DFT results

formula; case; method; remark; result
amorphous SiO2 functionalized with 2.1 trimethylsilyloxy and 2.1 OH groups per nm²; one impact of a neutral 50 eV Ar atom, 0° off-normal, 0 K slab, initial line of flight 1.65 Å from H (1.5 Å above z = 0) and 0.92 Å from O (1.2 Å below), depth z positive into the slab from the outermost host atom; r²SCAN molecular dynamics; "the total energy wasn't well conserved; one trajectory, not a mean; a learned potential made the glass"; "projectile kinetic energy E_k at time 26.2 fs 41.31 eV; projectile kinetic energy E_k at time 29.8 fs 32.89 eV; projectile kinetic energy E_k at time 73.1 fs 12.48 eV; projectile kinetic energy E_k at time 162.6 fs 3.93 eV; projectile kinetic energy E_k at time 278.9 fs 3.10 eV; projectile kinetic energy E_k at time 393.7 fs 3.08 eV"
β-Si3N4(0001), bare and reconstructed; one impact of a neutral 25 eV C atom, incidence: normal, impact parameters: 1.78 Å (N, 0.8 Å deep) and 0.46 Å (Si, 1.9 Å deep), slab temperature: 0 K, depth origin: topmost host atom, positive downward; r²SCAN molecular dynamics; one trajectory, not a mean; "projectile kinetic energy E_k at time 20.5 fs 6.86 eV; projectile kinetic energy E_k at time 26.3 fs 7.84 eV; projectile kinetic energy E_k at time 74.5 fs 5.78 eV; projectile kinetic energy E_k at time 171.4 fs 1.54 eV; projectile kinetic energy E_k at time 292.5 fs 1.80 eV; projectile kinetic energy E_k at time 450.8 fs 0.51 eV"
dimerized Si(100) (2×1) with a single H chemisorbed on every dimer atom; one impact of a neutral 25 eV Ne atom, incident at 0° to the surface normal, trajectory 1.92 Å and 0.14 Å from two Si atoms at 1.2 Å and 2.5 Å below the top respectively, 0 K slab, depth zero at the host's highest atom and increasing inward; r²SCAN molecular dynamics; one trajectory, not a mean; "projectile kinetic energy E_k at time 0.8 fs 25.01 eV; projectile kinetic energy E_k at time 5 fs 25.00 eV; projectile kinetic energy E_k at time 9.2 fs 24.91 eV; projectile kinetic energy E_k at time 13.5 fs 24.41 eV; projectile kinetic energy E_k at time 17.8 fs 22.36 eV; projectile kinetic energy E_k at time 22.4 fs 16.69 eV"
clean Cu(100); one impact of a neutral 25 eV Ar atom, arriving at 90° to the surface plane, directed at a point 0.1 Å from the highest copper atom, line of approach 0.10 Å from top Cu and 1.69 Å from Cu 1.8 Å down from the top, target at 0 K, depths beneath the host's outermost atom, negative toward the vacuum; r²SCAN molecular dynamics; one trajectory, not a mean; "projectile kinetic energy E_k at time 45.6 fs 2.66 eV; projectile kinetic energy E_k at time 63.2 fs 2.98 eV; projectile kinetic energy E_k at time 79.6 fs 3.03 eV; projectile kinetic energy E_k at time 95.6 fs 3.05 eV"
clean (-111) surface of monoclinic HfO2; one impact of a neutral 5 eV H atom, incidence: normal, impact parameters: 0.80 Å (O, 1.2 Å deep) and 1.59 Å (Hf, 1.2 Å deep), slab temperature: 0 K, depth origin: topmost host atom, positive downward; r²SCAN molecular dynamics; "the total energy wasn't well conserved; one trajectory, not a mean"; "projectile kinetic energy E_k at time 0.3 fs 5.05 eV; projectile kinetic energy E_k at time 2.3 fs 5.10 eV; projectile kinetic energy E_k at time 4.3 fs 5.12 eV; projectile kinetic energy E_k at time 6.3 fs 4.92 eV; projectile kinetic energy E_k at time 8.5 fs 3.95 eV; projectile kinetic energy E_k at time 11.7 fs 1.78 eV"
rearranged form of amorphous Al2O3 with F; one impact of a neutral 5 eV H atom, incident along the normal, on a line that passes 1.32 Å from F 0.7 Å above the top and 1.45 Å from Al 0.5 Å below the top, slab at 0 K, depths below the host's highest atom, negative above it; r²SCAN molecular dynamics; "one trajectory, not a mean; a learned potential made the glass"; "projectile kinetic energy E_k at time 13.6 fs 2.52 eV; projectile kinetic energy E_k at time 14.8 fs 2.17 eV; projectile kinetic energy E_k at time 19.1 fs 3.66 eV; projectile kinetic energy E_k at time 23.7 fs 3.77 eV; projectile kinetic energy E_k at time 32.5 fs 3.48 eV; projectile kinetic energy E_k at time 37.2 fs 3.98 eV"
GaN(0001), with three Cl for every four top Ga atoms; one impact of a neutral 50 eV Ar atom, incident along the normal, on a line that passes 1.65 Å from Cl 1.8 Å above the top and 1.91 Å from Cl 1.8 Å above the top, slab at 0 K, depths below the host's highest atom, negative above it; r²SCAN molecular dynamics; "the total energy wasn't well conserved; one trajectory, not a mean"; "projectile kinetic energy E_k at time 0.8 fs 50.03 eV; projectile kinetic energy E_k at time 5 fs 49.93 eV; projectile kinetic energy E_k at time 9.2 fs 49.11 eV; projectile kinetic energy E_k at time 13.5 fs 45.66 eV; projectile kinetic energy E_k at time 18 fs 38.34 eV; projectile kinetic energy E_k at time 22.9 fs 32.56 eV"
bare MgO(100) surface; one impact of a neutral 25 eV Ar atom, incident along the normal, aimed at a point 0.1 Å from the middle of the widest gap between the top atoms, on a line that passes 1.40 Å from O at the top and 1.45 Å from Mg at the top, slab at 0 K, depths below the host's highest atom, negative above it; r²SCAN molecular dynamics; "the total energy wasn't well conserved; one trajectory, not a mean"; "projectile kinetic energy E_k at time 37.1 fs 2.46 eV; projectile kinetic energy E_k at time 80 fs 0.02 eV; projectile kinetic energy E_k at time 129.6 fs 7.13 eV; projectile kinetic energy E_k at time 149.4 fs 10.25 eV; projectile kinetic energy E_k at time 158.6 fs 10.45 eV; projectile kinetic energy E_k at time 176.8 fs 10.45 eV"
free-standing single-layer graphene; one impact of a neutral 25 eV Cl atom, incidence ⊥ surface, two top-layer C atoms 1.10 and 1.11 Å off the incident axis, slab T = 0 K, depth from the top host atom (+ below, − above); r²SCAN molecular dynamics; one trajectory, not a mean; "projectile kinetic energy E_k at time 52.9 fs 1.16 eV; projectile kinetic energy E_k at time 73 fs 2.30 eV; projectile kinetic energy E_k at time 90 fs 2.55 eV"
initially bare TiN(100), after 5.6 exchanges per nm² of N for O; one impact of a neutral 25 eV Ar atom, incident along the normal, aimed at a point 0.1 Å from the highest Ti atom, on a line that passes 0.10 Å from Ti 0.2 Å below the top and 1.94 Å from N at the top, slab at 0 K, depths below the host's highest atom, negative above it; r²SCAN molecular dynamics; one trajectory, not a mean; "projectile kinetic energy E_k at time 1.2 fs 25.03 eV; projectile kinetic energy E_k at time 7.1 fs 25.02 eV; projectile kinetic energy E_k at time 13 fs 24.99 eV; projectile kinetic energy E_k at time 18.9 fs 24.31 eV; projectile kinetic energy E_k at time 24.9 fs 17.16 eV; projectile kinetic energy E_k at time 28.7 fs 5.54 eV"
clean Pt(111); one impact of a neutral 4 eV Xe atom, polar angle of incidence 45°, impact parameters of 1.61 Å and 0.84 Å with respect to two first-layer Pt atoms, surface temperature 0 K, depth counted downward from the top host atom; r²SCAN molecular dynamics; one trajectory, not a mean; "projectile kinetic energy E_k at time 1.3 fs 4.06 eV; projectile kinetic energy E_k at time 27.2 fs 4.09 eV; projectile kinetic energy E_k at time 53.7 fs 4.12 eV; projectile kinetic energy E_k at time 80.1 fs 4.06 eV; projectile kinetic energy E_k at time 107.1 fs 3.67 eV; projectile kinetic energy E_k at time 130.4 fs 2.43 eV"